Crystal & Space group & Case & Theory & Remark & Result & experiment \\
\hline
Fe₆PtPdNi₄ & P4mm & Ag-for-Ni substitution (AgNi) (site 1 of 4), 12.5% Ag & DFT (PBEsol) & - & DOS within ~0.4 eV of E_F 0.798 states/eV per atom; spin polarization near the Fermi level -47.47 %; M_tot per cell 38.38 μ_B; maximum site-projected spin moment 2.789 μ_B & - \\
Ti2PdN & R-3m & - & HISS & - & DOS within ~0.2 eV of E_F 0.384 states/eV per atom; Fermi-surface average of v_F 4.682 10⁵ m/s & - \\
MnCo & Pmma & (100) facet, 11.6 Å film & r2SCAN meta-GGA & - & workfunction 5.32 eV & - \\
Mo₅Ag₂ & I4/mmm & neutral vacant Ag site (VAg), 35-atom cell, Ag-rich & DFT (PBEsol) & - & ΔE_f 0.76 eV & - \\
RhBr₃ & C2/m & 2D sheet, 3 layers & HSE06+D3 & - & ionization potential 7.06 eV & - \\
Mn₂Ni₁₂InGa & I4/mmm & - & optPBE-vdW & - & net magnetic moment μ 0.65 μ_B/atom & - \\
Hf5SSe9 & Cm & sheet, 1 layer & vdW-DF & - & ionization potential 5.72 eV & - \\
TaWSSe3 & P-6m2 & neutral Se vacancy (site 3 of 3), 36-atom cell, from the pure elements & optB88-vdW & doubtful: it includes the strain energy of another functional's geometry & ΔE_f 3.12 eV & - \\
Hg₃Zn₂Se₅ & Cm & - & HISS & - & calculated width of the largest electronic gap close to E_F 1.028 eV; calculated ε(lowest unoccupied) − ε(highest occupied) 1.028 eV & - \\
Sc₄RhGa₃ & P4/mmm & (110) facet, 11.6 Å film & optB88-vdW & doubtful & DOS within ~0.2 eV of E_F 0.710 states/eV per atom & - \\
AgAlO2 & I-42d & (110) surface, 10.5 Å film & HISS & - & calculated band gap 3.24 eV & bulk AgAlO2 (orthorhombic β, Pna21): band gap 2.95 eV \\
NbCl₃Br & C2/m & neutral Xe in an interstitial position (Xeᵢ), 30-atom cell & r2SCAN+D3(BJ) & - & calculated width of the largest electronic gap close to E_F 1.046 eV; calculated ε(lowest unoccupied) − ε(highest occupied) 1.046 eV & - \\
Ta8Zn & - & (110) film, about 14 Å thick & HSE06 hybrid DFT & - & workfunction 5.07 eV & - \\
Ni₄Zn & R3̄m & neutral vacant Ni site (VNi) (next to 12 Ni), 35-atom cell & PBEsol+DMFT & - & largest paramagnetic-state d-shell local moment at long times 0.362 μ_B; max. instantaneous d moment 1.044 μ_B & - \\
Ti₂Co & I4/mcm & neutral vacant Co site (VCo), 24-atom cell & DFT-LDA & - & DOS within ~0.4 eV of E_F 1.488 states/eV per atom & - \\
Sn₅Ge₅Si₂ & Pm & Bi-for-Ge substitution (BiGe) (next to 1 Ge and 3 Sn), 1 in 10 & r2SCAN meta-GGA & doubtful & energy of substitution 0.88 eV & - \\
Mg₆Ir & Cmcm & neutral vacant Ir site (VIr), 42-atom cell, Ir-rich & mBEEF & doubtful: it includes the strain energy of another functional's geometry & ΔE_f 2.03 eV & - \\
MnBiSe₂I & C2/m & Pb-for-Bi substitution (PbBi), 1 in 6 & r2SCAN+rVV10 & not the ground state & calculated width of the largest electronic gap close to E_F 1.213 eV; calculated ε(lowest unoccupied) − ε(highest occupied) 0.000 eV & - \\
Fe6Al2B & P-62m & neutral Fe vacancy (14-fold site), 27-atom cell & HSE06 hybrid DFT & - & DOS within ~0.4 eV of E_F 0.259 states/eV per atom; spin polarization near the Fermi level -42.73 %; M_tot per cell 44.31 μ_B; maximum site-projected spin moment 2.937 μ_B & - \\
Al₂PAs & I4̄2d & (110) facet, 7.9 Å film & HSE06 hybrid DFT & - & calculated smallest valence-to-conduction band gap at the same k-point 2.255 eV & - \\
Sc₂Zr₃Co₂ & P1̄ & - & HSE12 & - & calculated band gap 0.00 eV & - \\
LaFeCoB₂ & I4̄m2 & neutral vacant La site (VLa), 25-atom cell, from the pure elements & HSE06 hybrid DFT & doubtful: it includes the strain energy of another functional's geometry & ΔE_f 4.01 eV & - \\
Pd₂Ni₃ & R3̄m & (101̄1) facet, 4.5 Å film & vdW-DF2 & - & DOS within ~0.2 eV of E_F 1.853 states/eV per atom; spin polarization near the Fermi level -59.92 %; maximum site-projected spin moment 0.786 μ_B & - \\
V₂Ir₃Zn & P4/mmm & (101) facet, 10.7 Å film & OFR2 & - & workfunction 4.36 eV & - \\
Ti4GaC2Se & P-6m2 & Zr substituting for Ti (site 2 of 2), 1 in 16 & r2SCAN meta-GGA & - & energy of substitution -0.03 eV & - \\
ReSeTe & F4̄3m & - & r2SCAN+rVV10 & - & calculated smallest valence-to-conduction band gap at the same k-point 0.757 eV & - \\
Yb2PdPt5 & I4/mmm & - & DFT-LDA & 4f levels left out & calculated band gap 0.00 eV & - \\
HfTi2C3 & I4/mmm & - & MACE-MPA-0 (machine-learned potential) & - & B_0 244 GPa & - \\
Cs₂AgF₅ & P4/mmm & Ba-for-Cs substitution (BaCs), 12.5% Ba & TM & doubtful: the cells may be in different spin or electronic states, so their differences needn't come from the stated change & M_tot per cell 5 μ_B; maximum site-projected spin moment 0.595 μ_B & - \\
Zr₂Co₂Sn & Cmmm & (110) facet, 3.7 Å film & PBEsol+DMFT & - & largest paramagnetic-state d-shell local moment at long times 0.186 μ_B; max. instantaneous d moment 1.450 μ_B; QP mass enhancement 1.243 & - \\
MgY₄Rh₅ & P4/mmm & Hf-for-Y substitution (HfY) (14-fold site), 1 in 16 & r2SCAN meta-GGA & - & energy of substitution -0.30 eV & - \\
V₃Cr & Immm & (010) facet, 4.1 Å film & DFT (PBEsol) & - & workfunction 4.72 eV & - \\